DFT results

According to AM05, Al2O7SW2 (Imm2) has a formation energy per atom of -2.02 eV per atom. At the HSE06+D3(BJ) level, P2SiSn (Cm) (remark: doubtful: it includes the strain energy of another functional's geometry) shows a formation energy per atom of -0.01 eV per atom. According to optB88-vdW, CNO2Y4 (I4/mmm) (remark: doubtful: it includes the strain energy of another functional's geometry) has a formation energy per atom of -2.36 eV per atom. At the PET-OMat-S (machine-learned potential) level, Br6CsLaNa2 (R3) shows a formation energy per atom of -1.93 eV per atom. According to PET-OMat-S (machine-learned potential), RhCoP (P4/nmm) has a formation energy per atom of -0.65 eV per atom. According to r2SCAN, MoPtW2 (Pmmm) has a formation energy per atom of 0.11 eV per atom. According to r2SCAN, BrI2Lu (P2_1/m) has a formation energy per atom of -1.82 eV per atom. According to RPA@r²SCAN, Hf3ZrN4Se2 (Cm) has a formation energy per atom of -1.76 eV per atom. According to OFR2, CTaV2 (P6_3/mmc) (remark: doubtful: it includes the strain energy of another functional's geometry) has a formation energy per atom of -0.34 eV per atom. According to r²SCAN+D3(BJ), LaCu4In (F-43m) has a formation energy per atom of -0.22 eV per atom. According to PET-OMAD-S (machine-learned potential), AgCd2InSe4 (I-42m) has a formation energy per atom of -0.46 eV per atom. At the rVV10 level, Al6As4GaP3 (R3m) shows a formation energy per atom of -0.54 eV per atom. At the AM05 level, Mo2P4TaTi (Amm2) shows a formation energy per atom of -0.93 eV per atom. At the vdW-DF3-opt2 level, Cu2HfZr (P4mm) shows a formation energy per atom of -0.17 eV per atom. According to PBEsol+D3(BJ), In3SnGe2Sb3 (R3) has a formation energy per atom of 0.02 eV per atom. At the SOGGA11 level, PbSSnTe (P2_1/m) shows a formation energy per atom of -0.41 eV per atom.